Simulation summary

When the band of the C-H stretch of CH2 bonded to two C (the higher in wavenumber of 2 such; one mode per cell) at the reacting site after the step Ru(chd)(CO)3 → Ru(chd)(CO)2* + CO (chd = 1,3-cyclohexadiene) on β-phase Si3N4 (0001) surface with areal densities of 6.0 NH2/nm² and 6.0 NH/nm² (supercell cross-section 1.5 nm²) is calculated with GGA-PBEsol (remark: such values missed their lab check in r2SCAN+rVV10; the product may have lower forms), the harmonic wavenumber is 2961 cm-1. We ran HISS on a regular Si-Ge bond near the interface of SiO2 on Ge(001) (0.2 Å into the amorphous SiO2 from interface 2, total charge 0, reaction: Si-Ge + HF → Si-F + H-Ge) (remark: one path at one site in one model; an end point may not be fully relaxed; not checked against measurements) and found that its ΔE_FS vs. neutral site + HF(g) is -0.49 eV. When wz-AlN with a cation-site Fe concentration of 25% (zero pressure, one Al36Fe12N48 SQS) is calculated with r²SCAN (remark: the same calculation in r2SCAN+rVV10 missed its lab check; an electronic state is unsure), the high-frequency dielectric constant perpendicular to the c axis is 5.25 and the ε_zz^∞ (z ∥ c) is 5.58. We ran HSE06//r2SCAN+rVV10 on the removal of one surface atom as GeF(g) on germanium (111), monolayer hydrogen-terminated (one H per top Ge atom), after 2.4 H per nm² are replaced by fluorine (1.25 nm^2 surface supercell) (remark: not checked against measurements; an upper bound) and found that its ΔE_removal at the most favorable site found, with any ligands drawn from the surface is 4.75 eV. When Rh at the Zr position in ordered Hf0.5Zr0.5O2 [No. 65] is calculated with r2SCAN with HSE06 band edges (remark: a further charge may be stable), the maximum stable charge state, q_max is 2 e and the lowest value of q among the stable charge states is -5 e. When the surface reaction CCHCH2CHCCHCHC(ads) + O(ads) → CCHCHCHCCHCHC(ads) + OH(ads) on Pt(111) is calculated with harmonic transition-state theory on rev-vdW-DF2 (remark: this method missed its lab check on barriers), the base-10 logarithm of the per-site forward rate constant in s⁻¹ at 200 °C and unit coverages is -1.8, the base-10 logarithm of the per-site forward rate constant in s⁻¹ at 300 °C and unit coverages is 0.9, the base-10 logarithm of the per-site forward rate constant in s⁻¹ at 400 °C and unit coverages is 2.8 and the log10 of the reverse rate constant in s⁻¹ at 300 °C, per site at unit coverages is 1.8. We ran RPBE on Al diffusion along the coincidence interface of Cu(111) with Al-terminated wurtzite AlN(0001) (matched at 13:9 surface cells, rotated by 13.9°, AlN strained by -2.2% and -2.2%) (remark: the same calculation in r2SCAN missed its lab check; an idealized interface) and found that its E_m(Al_Cu–V_Cu) along [-101] is 0.65 eV and its E_m(Al_Cu–V_Cu) along [1-21] is 0.65 eV. We ran HISS on a substitutional Re atom in cubic diamond (C) (spin-polarized, total moment 1 μB at charge state 0 and 0 μB at charge state -1) (remark: such values missed their lab check) and found that its structural relaxation energy of the q = 0 state from the atomic positions of the q = -1 state is 0.03 eV, its Huang-Rhys parameter for charge state 0, from the relaxed geometry of charge state -1 is 0.34, its effective phonon energy at charge 0, 0/-1 configuration coordinate is 87 meV, its structural relaxation energy of the q = -1 state from the atomic positions of the q = 0 state is 0.03 eV, its Huang-Rhys parameter for charge state -1, from the relaxed geometry of charge state 0 is 0.34 and its effective phonon energy at charge -1, 0/-1 configuration coordinate is 90 meV. We ran LAK on r2SCAN geometries on a Zn atom (bonded to 5 O at 1.97 to 2.33 Å) in amorphous In-Ga-Zn oxide (In:Ga:Zn = 2:1:3) (defect-free, quenched sample 7) (remark: such values missed their lab check; a learned potential made the glass) and found that its ⁶⁷Zn quadrupolar coupling constant C_Q is 6.4 MHz. When a vacancy of P next to interstitial H in zinc-blende InP [F-43m] (charge +1, spin 1/2, about Cs symmetry, nucleus: P with 4 In at 2.55 to 2.60 Å, 2.6 Å from the atom with the most spin) is calculated with DD-PBE0 on HSE06 geometries (remark: this charge is never the stable one; the isotropic part lacks core polarization), the isotropic ³¹P hyperfine coupling constant is 92.4 MHz and the axial hyperfine parameter b of phosphorus-31 (with A∥ = a + 2b) is 13.4 MHz. When interstitial In in MoN [Pnma] is calculated with optB86b-vdW on r2SCAN geometries (remark: not checked against measurements; the perfect host can distort, which makes this less sure; it pushes an atom of Mo off its site), the solution energy of In relative to bulk In is 10.95 eV. We ran r2SCAN ΔSCF on Hf at the Al position complexed with Si at the Al position in rhombohedral AlLaO3 (charge +2, atom: Hf with 6 O at 2.01 to 2.06 Å, part of the defect) (remark: such values missed their lab check, which had only other elements; the frozen core may make Hf's shifts 10 to 20% too large) and found that its Hf 4f core-level shift with respect to Hf_Al in the +1 charge state is 0.21 eV, its Hf 4f BE shift due to initial-state effects, relative to the Hf-on-Al defect at q = +1 is 0.22 eV and its Hf 4f XPS shift due to final-state effects (referenced to hafnium substituting for aluminum in the +1 charge state) is -0.01 eV. When K on Al's site in wurtzite AlN [P63mc] (charge +1, spin 3/2, about C3v symmetry, nucleus: Al with 4 N at 1.88 to 1.90 Å, 3.25 Å from the atom with the most spin, mean of 3 alike) is calculated with HSE (remark: a state with opposed spins is lower; the ground state is unsure; the isotropic part lacks core polarization), the ²⁷Al Fermi contact coupling A_iso is 0.41 MHz and the ²⁷Al dipolar hyperfine coupling b (A_∥ = a_iso + 2b) is 0.27 MHz. When near-surface diffusion of Cl deeper into Al/Ru-terminated RuAl(110) (1.3 chlorine atoms per square nanometre, from its most stable site on the surface to its most stable site 2.15 to 4.3 Å down) is calculated with rev-vdW-DF2 + harmonic transition-state theory (remark: not checked against measurements; the saddle leads to a state with a displaced host atom), the decimal logarithm of the rate constant k in reciprocal seconds at 200 °C is -56.0, the decimal logarithm of the rate constant k in reciprocal seconds at 300 °C is -44.2 and the decimal logarithm of the rate constant k in reciprocal seconds at 400 °C is -35.8. When an extra In atom in amorphous Cu50Ta50 (relaxed from the largest voids, mean over sites) is calculated with r²SCAN (remark: a learned potential made the glass), the atoms-in-molecules (AIM) charge on In in its relaxed site is -0.09 e, the Bader volume of In at its equilibrium site is 17.8 Å³, the In magmom, relaxed site is 0 μB and the d_min(In–X) at rest, X = any neighbouring atom is 2.56 Å. When the aqueous oxidation of the Si-H bond of Si-H on the dimer of a nine-atom cage cut from Si(100) and capped with H (a cluster model of silicon) by H2O2 with F⁻ (3 further explicit waters, etchant at 1 mol/L, its parts already together, multistep oxidation) is calculated with PBE0-D3(BJ)/SMD//B3LYP-D4 (remark: this method missed its lab check; the change with temperature is unreliable), the log10 k (Eyring, per bond, k in s⁻¹, 80 °C, 1 M preassociated etchant) is -5.3. We ran DD-RSH-CAM on Ge on Mg's site in MgZn7Se8 [F-43m] (an ordered alloy) (remark: a further charge may be stable) and found that its maximum stable charge state, q_max is 2 e and its lowest value of q among the stable charge states is 0.00 e. We ran r2SCAN+rVV10 on the band of the antisymmetric C-H stretch of CH3 bonded to O (2 modes per cell) at the reacting site after the step O-H* + SiMe3(OMe) → O-SiMe2(OMe)* + CH4 on a-SiO2 (4.1 OH/nm²) (supercell cross-section 1.5 nm²) (remark: such values missed their lab check in r2SCAN+rVV10; one small patch, and a learned potential made the glass; the product may have lower forms) and found that its harmonic frequency ω of the band's lowest-frequency mode is 3092 cm-1, its highest harmonic frequency in the band is 3116 cm-1, its harmonic vibrational frequency for an electric field normal to the surface is 3093 cm-1 and its harmonic frequency ω as probed by a surface-parallel IR field is 3108 cm-1. We ran PBEsol on HSE06 geometries on Mg on In's site next to N on O's site in bixbyite In2O3 [Ia-3] (charge +1, spin 1/2, on the In site with 6 O at a mean 2.19 Å, about C1 symmetry, nucleus: O with 1 Mg at 2.03 Å and 3 In at 2.13 to 2.23 Å, 3.16 Å from the atom with the most spin) and found that its ¹⁷O A_iso is -6.37 MHz, its ¹⁷O anisotropic hfi parameter (A∥ − a)/2 is -4.03 MHz, its nuclear quadrupole coupling constant of ¹⁷O is 3.37 MHz and its net spin within the atom's Voronoi cell is 0.026 electrons. We ran r2SCAN+rVV10//rev-vdW-DF2 on the reaction 2 Ni(iPr-amd)2(g) + 4 [Al(CH3)2Cl]2(g) → Ni2Al3(s) + 4 Al(iPr-amd)Cl2(g) + Al(CH3)3(g) + 13 CH3(g) (iPr-amd: N,N'-diisopropylacetamidinate) (remark: this method missed its lab check, putting depositions too far uphill) and found that its electronic contribution to the reaction energy is 14.86 eV, its thermodynamic driving force as ΔG of reaction at 200 °C, each gas at 1 bar is 5.17 eV, its thermodynamic driving force as ΔG of reaction at 300 °C, each gas at 1 bar is 3.44 eV and its thermodynamic driving force as ΔG of reaction at 400 °C, each gas at 1 bar is 1.72 eV. We ran DFT-LDA on (Be, Sn)-codoped GaN in the rocksalt structure (4.17% and 4.17% of cation sites, respectively) (zero pressure, one Ga44Be2Sn2N48 SQS) (remark: not checked against measurements) and found that its cell parameter a is 4.203 Å. When the aqueous cleavage of the Si-N bond of SiF3-NHSi(CH3)3 (a cluster model of SiCN) by HF2⁻ (3 further explicit waters, etchant at 1 mol/L, associative path) is calculated with ωB97M-V/SMD//B3LYP-D4 (remark: this method missed its lab check; in ωB97M-V/SMD it lies below a neighboring minimum, so is no barrier from that side), the ΔG_TS1 referenced to the separate reactants (Si–F bond making and H transfer, T = 25 °C) is 27.8 kJ/mol. We ran BEEF-vdW on rev-vdW-DF2 geometries on an ordered monolayer of the carboxylic acid C5H10O2 (R-COOH → RCOO* + H*, R = butyl, H* on a surface anion) on clean wurtzite ZnO(10-10) (2.98 molecules/nm², 1 per cell) (remark: not checked against measurements) and found that its ΔE_rxn per molecule (vs uncoated surface + gas, negative if favourable) is -2.41 eV. We ran transition-state theory on RPBE with PBEsol's prefactor on Ru/Pd(111) (single adatom, B step, triangular microfacet) (remark: the same calculation in r2SCAN+rVV10 missed its lab check on barriers; the adatom is metastable, as it's lower once it enters or rearranges the surface; the slab's magnetism may be an artefact) and found that its terrace hopping rate per path at 25 °C is 5.4e+10 s⁻¹ and its terrace hopping rate per path at 100 °C is 1.2e+11 s⁻¹. When one impact of a neutral 50 eV Ar atom on Si(100)-(2×1), with one Cl on each dimer atom (incident at 55° from the normal, on a line that passes 0.91 Å from Cl 1.9 Å above the top and 1.65 Å from Si 1.2 Å below the top, slab at 0 K, depths below the host's highest atom, negative above it) is calculated with r2SCAN molecular dynamics (remark: one trajectory, not a mean), the E_kin of the slab at 0.8 fs is 0.00 eV, the E_kin of the slab at 5 fs is 0.00 eV, the E_kin of the slab at 9.2 fs is 0.00 eV, the E_kin of the slab at 13.4 fs is 0.00 eV, the E_kin of the slab at 17.6 fs is 0.00 eV and the E_kin of the slab at 21.7 fs is 0.00 eV. When polar orthorhombic (Pca21) HfO2 with Ca on 6.25% of the cation sites and Ta on 12.5% of the cation sites (stress-free, one quasi-random Hf26Ta4Ca2O64 cell, uniform polarization reversal through the tetragonal structure) is calculated with r²SCAN (remark: not checked against measurements), the energy barrier to polarisation reversal, ΔE_b is 66.7 meV per formula unit, the relative energy of the reversed state (initial state = 0, dopants not redistributed) is -14.7 meV per formula unit and the spontaneous polarization P_s (half the switched charge along c) is 50.8 μC cm⁻². We ran HSE on S at the O position complexed with W at the Hf position in monoclinic HfO2 [No. 14] (ground-state structure at each charge state q) (remark: not checked against measurements) and found that its relaxation volume ΔV_rel of the 0 charge state is 1.4 Å³. When one triplet O2 molecule in a-Y2Si2O7 (at one cell's bottleneck, in a ring of 2 Y, 3 Si and 5 O atoms, centred 1.28 Å from the nearest atom of the undisturbed glass, closest contact O to O 2.30 Å) is calculated with r2SCAN+rVV10 (remark: a learned potential made the glass; bonds of the glass change; the search can miss sites where the gas takes an electron or reacts; the gas is partly an ion, which semilocal DFT favours; a lower path may be missing), the hopping distance for the barrier crossing is 5.1 Å, the largest net atomic displacement in the glass network on barrier crossing is 0.7 Å, the E_TS − E(shallower site) for that single hop at coarser settings is 1.23 eV and the hopping barrier for that one jump from its deeper minimum, using coarser settings is 1.38 eV. When P_Cl in free-standing monolayer BiOCl is calculated with rev-vdW-DF2 (remark: a further charge may be stable), the equilibrium charge state at midgap is 2 e. When a niobium adatom on aluminum (100) is calculated with GGA-PBEsol (remark: the same calculation in r2SCAN+rVV10 missed its lab check on barriers; the adatom is metastable, as it's lower once it enters or rearranges the surface; functionals disagree on its spin), the exchange diffusion barrier with a surface atom is 0.141 eV. When Y at the Ti position complexed with Y at the Ti position in anatase (O2Ti) (charge -1, spin 1/2, about C1 symmetry, nucleus: O with 3 Ti at 1.91 to 2.01 Å, 2.59 Å from the atom with the most spin) is calculated with PBEsol on HSE06 geometries, the ¹⁷O A_iso is -11.0 MHz, the ¹⁷O anisotropic hfi parameter (A∥ − a)/2 is -13.3 MHz, the nuclear quadrupole coupling constant of ¹⁷O is 1.27 MHz and the net spin within the atom's Voronoi cell is 0.084 electrons. When wurtzite AlN with In on 16.7% of the cation sites and La on 16.7% of the cation sites (stress-free, one quasi-random Al32In8La8N48 cell) is calculated with r²SCAN (remark: not checked against measurements), the cell parameter a is 3.318 Å and the c lattice parameter is 5.313 Å.